According to HSE, the O interstitial near the amorphous Al2O3/bixbyite In2O3(001) interface (0.0 Å into the amorphous Al2O3 from interface 2, bonded to 2 Al + 1 O at charge +2, bonded to 4 In at charge -2) (remark: one site in one model; a metastable level; not converged with the cell's size; this method missed its lab check) has an ε(+2/+1) − E_VBM of bixbyite In2O3 of 1.62 eV, a transition level below conduction band of bixbyite In2O3 (+2/+1) of 0.99 eV, a defect level (+2/+1) above E_V of a-Al2O3 of 1.15 eV and a separation between the amorphous Al2O3 conduction-band edge and the +2/+1 trap level, E_C − E_t of 4.29 eV.